First-principles data

DFT-r2SCAN gives Co4Cu3 (I4/mmm) (on the lattice of Co4Pd3) a calculated band gap of 0.0 eV.

DFT (LDA) predicts that AgBC₄N₄ (silver tetracyanoborate) (P4̄3m, no. 215) (remark: doubtful) has a hole mass (harmonic mean over directions) of 5.315 m_e.

DFT (LDA) gives the Ti-Au-In compound Ti₃Au₂In (P4/mmm, no. 123) (remark: doubtful) a net magnetic moment of 0.0 μB per atom.

TASK predicts that BaLiBi (P63/mmc) has a mean electron effective mass of 0.39 electron masses.

DFT (LDA) gives ordered ScTe₀.₅Se₀.₅ (P4/mmm, no. 123) a calculated band gap of 0.0 eV.

PET-OMat-S (machine-learned potential) gives the Mn-Ru-Cu-Ga compound MnRu₄CuGa₂ (P4/mmm, no. 123) a lowest optical phonon at the zone centre (negative if imaginary) of 49.83 cm⁻¹.

DFT-HSE06 gives Li₂PbF₆ (lithium hexafluoroplumbate) (P321, no. 150) a calculated band gap of 5.5 eV.

DFT-PBEsol predicts that Ti3RuZn2 (P4/mmm) has a lowest optical phonon at the zone centre (negative if imaginary) of 113.5 cm⁻¹.

DFT-HSE06 predicts that La₂TiZnAs₂O₂ (P4̄m2, no. 115) (uniaxially strained by +1.5% along [100]) has a density of states within about 0.2 eV of the Fermi level of 0.351 states/eV per atom, an energy relative to the unstrained cell of 1.650 meV/atom and a uniaxial stress, positive in tension of 1.914 GPa.

DFT-PBEsol gives Zr3CP (Cmcm) a volume of 16 Å³ per atom.

MACE-MPA-0 (machine-learned potential) predicts that the Ti-Co-Al compound TiCo₃Al₂ (P4/mmm, no. 123) (remark: without LO-TO splitting) has a highest zone-center phonon frequency of 365 cm⁻¹.

DFT-PBEsol predicts that RhC₆N₆H₃ (P3̄1m, no. 162) (-2.4% (0001) biaxial strain) has a calculated band gap of 5.4 eV.

PET-OMat-S (machine-learned potential) predicts that BiTe (bismuth monotelluride) (Fm3̄m, no. 225) (-0.75% (001) biaxial strain) has an energy relative to the unstrained cell of 0.980 meV/atom and a mean in-plane stress, positive in tension of -0.640 GPa.

HSE12 gives CaAsF (Cmcm) (remark: doubtful: the k-mesh, or the interpolation on it, may be too coarse) a density of states within about 0.2 eV of the Fermi level of 0.117 states/eV per atom.

DFT-r2SCAN predicts that CsPbI₃ (cesium lead iodide) (Cmcm, no. 63) (+1.6% (001) biaxial strain) has an onset of strong absorption (10 per μm) of 3.038 eV, a reflectance at 589 nm of 16.64 %, a refractive index at 589 nm of 2.378, an extinction coefficient at 589 nm of 0.000, a refractive index at 193 nm of 1.802 and an extinction coefficient at 193 nm of 0.607. In the lab, unstrained CsPbI3 (phase not stated) shows a refractive index of 2.46 (at 435 nm).

MACE-MPA-0 (machine-learned potential) predicts that barium bismuth sulfide (BaBiS₃) (P1̄, no. 2) has a shear modulus (Hill average) of 14.26 GPa, a Young's modulus (Hill average) of 38.24 GPa, a Poisson's ratio (Hill average) of 0.341, a longitudinal speed of sound in a polycrystal of 3.477 km/s, a transverse speed of sound in a polycrystal of 1.708 km/s and an elastic Debye temperature of 183.6 K.

SevenNet-l3i5 (machine-learned potential) predicts that the Ti-Au-Ag compound TiAu₆Ag (C2/m, no. 12) has a volume of 18 Å³ per atom.

DFT (LDA) predicts that the Ir-Co-Al compound IrCoAl₂ (P4/mmm, no. 123) (+1% (001) biaxial strain) has a density of states within about 0.2 eV of the Fermi level of 0.395 states/eV per atom, a mean Fermi velocity of 3.242 10⁵ m/s and a largest spin moment on one atom of 0.000 μB.

DFT-HSE06 predicts that the Nb-Ag-Pd compound Nb₆AgPd₃ (Amm2, no. 38) has a formation energy of -0.2 eV per atom.

DFT-HSE06 gives the Pt-Fe compound Pt₃Fe₄ (R3, no. 146) a volume of 14 Å³ per atom.

v2-sregTM gives XeC₂O₄F₂ (C2/m, no. 12) (pressurized to 0.5 GPa) a mean electron effective mass of 2.25 electron masses.

DFT-r2SCAN predicts that LiFeBr2I2 (C2) (+0.75% biaxial strain in the (001) plane) has a net magnetic moment of 0.0 μB per atom.

r2SCAN+rVV10 predicts that magnesium tin chloride (MgSn₂Cl₆) (C2/m, no. 12) has a hole mass (harmonic mean over directions) of 1.845 m_e, a shear modulus (Hill average) of 7.66 GPa, a Young's modulus (Hill average) of 20.27 GPa and a Poisson's ratio (Hill average) of 0.323.

DD-r2SCANH gives AgAlSe₂ (silver aluminum selenide) (P3m1, no. 156) a calculated band gap of 2.0 eV. As measured, AgAlSe2 (chalcopyrite, I-42d) has a band gap of 2.55 eV.

HSE06+D3(BJ) gives W₂MoS₂Se₄ (P3m1, no. 156) a calculated band gap of 1.1 eV.

DFT-r2SCAN predicts that tin molybdenum germanide (SnMoGe₂) (Pmc2₁, no. 26) has a formation energy of 0.3 eV per atom.

DFT-r2SCAN predicts that the La-Au-Al compound LaAuAl (P6̄m2, no. 187) has a calculated band gap of 0.0 eV.

SCAN predicts that the Co-Ni-Al compound Co₂NiAl (Fm3̄m, no. 225) (uniaxially strained by -0.8% along [111]) (remark: doubtful) has a volume of 11 Å³ per atom.

mTASK predicts that monoclinic magnesium tungstate (+1% (001) biaxial strain) (remark: doubtful) has a hole mass (harmonic mean over directions) of 2.615 m_e.

SevenNet-l3i5+D3(BJ) (machine-learned potential) gives AgSe₂O₅ (C2/c, no. 15) a volume of 16 Å³ per atom.

OFR2 predicts that CaTe2O5 (C2/c) has a mean electron effective mass of 0.91 electron masses.

DFT-PBEsol gives Rb₂TeCl₄Br₂ (I4/mmm, no. 139) a hole mass (harmonic mean over directions) of 1.259 m_e.